Simulation summary

ordered Ge1.5Si1.5N4 (space group #146), neutral interstitial Si, vs. pure elements, 28 atoms/cell; PBE; formation energy: 6.65 eV
ZrVF6 (space group #139), neutral antisite Zr on the vanadium sublattice, vs. pure elements, 32 atoms/cell; RPBE (remark: doubtful: it includes the strain energy of another functional's geometry); formation energy: 0.65 eV
Ba3Zr2O7 (space group #139), neutral O vacancy defect (site 2 of 3), vs. pure elements, 24 atoms/cell; LDA; formation energy: 7.06 eV
silver subfluoride (Ag2F), neutral Ag vacancy defect, supercell of 27 atoms, under silver-rich conditions; PET-OMat-S (machine-learned potential); formation energy: 0.57 eV
ordered In0.8Ga0.2As (space group #8), neutral interstitial In, vs. pure elements, 30 atoms/cell; WC (remark: doubtful: it includes the strain energy of another functional's geometry); formation energy: 2.15 eV
InGaP2 (space group Pm), neutral In vacancy (site 2 of 3), 24-atom cell, from the pure elements; PBEsol (remark: doubtful); formation energy: 3.66 eV
MgCdZn2O4 (space group P3m1), neutral O vacancy (next to 1 Mg and 3 Zn), 32-atom cell, from the pure elements; PBE+D3 (remark: doubtful: it includes the strain energy of another functional's geometry); formation energy: 4.40 eV
AgO (space group #131), neutral Ag vacancy defect, supercell of 32 atoms, under oxygen-rich conditions; MACE-MPA-0 (machine-learned potential); formation energy: 0.60 eV
ordered In0.75Ga0.25Se (space group #156), neutral In vacancy defect (site 2 of 3), vs. pure elements, 32 atoms/cell; PBE+D3(BJ); formation energy: 2.21 eV
Bi2Se (space group #164), neutral Bi vacancy defect (site 2 of 4), supercell of 36 atoms, under selenium-rich conditions; PBEsol; formation energy: 1.44 eV
SnPb2Si3Ge6 (space group P31m), neutral Pb vacancy, 36-atom cell, from the pure elements; LDA (remark: doubtful: it includes the strain energy of another functional's geometry); formation energy: 0.82 eV
GeSe2, neutral Se-on-Ge antisite in a sheet, 36-atom cell, Se-rich; PBE+D3(BJ) (remark: doubtful: it includes the strain energy of another functional's geometry); formation energy: 1.79 eV
Ga6As5Sb (space group P1), neutral As vacancy (site 5 of 5), 24-atom cell, from the pure elements; SevenNet-l3i5 (machine-learned potential); formation energy: 2.56 eV
A15 Nb3Sn (space group #223), neutral Sn vacancy defect, supercell of 32 atoms, under tin-rich conditions; SevenNet-0 (machine-learned potential); formation energy: 3.63 eV
WZrS3Se (space group P3m1), neutral Zr-on-W antisite, 24-atom cell, from the pure elements; PBE (remark: doubtful: it includes the strain energy of another functional's geometry); formation energy: -1.46 eV
rock-salt InN (space group Fm-3m), neutral In vacancy, 32-atom cell, In-rich; revPBE (remark: doubtful: it includes the strain energy of another functional's geometry); formation energy: 3.40 eV
Ga4SbAs3 (space group P3m1), neutral Ga vacancy (site 4 of 4), 32-atom cell, from the pure elements; PBEsol (remark: doubtful); formation energy: 1.45 eV
tetragonal BaTiO3 (space group P4mm), neutral Ba vacancy, 30-atom cell, from the pure elements; SevenNet-0 (machine-learned potential); formation energy: 8.15 eV
KSnP (space group P63mc), neutral K vacancy, 24-atom cell, from the pure elements; r2SCAN; formation energy: 1.93 eV
BN (space group #187), neutral interstitial N, supercell of 36 atoms, under nitrogen-rich conditions; rev-vdW-DF2; formation energy: 5.06 eV
pyrite-type PdSe2, neutral Pd vacancy defect, supercell of 24 atoms, under palladium-rich conditions; PBE; formation energy: 0.75 eV
Ni2Si (space group #225), neutral Ni vacancy defect, supercell of 24 atoms, under nickel-rich conditions; PBE; formation energy: 1.53 eV
TaNb2Ru9 (space group #123), neutral Ru vacancy defect (site 3 of 4), vs. pure elements, 24 atoms/cell; revPBE (remark: doubtful: it includes the strain energy of another functional's geometry); formation energy: 2.37 eV
MnP-type PdSi, neutral interstitial Pd, supercell of 32 atoms, under silicon-rich conditions; PET-OMat-S (machine-learned potential); formation energy: 2.02 eV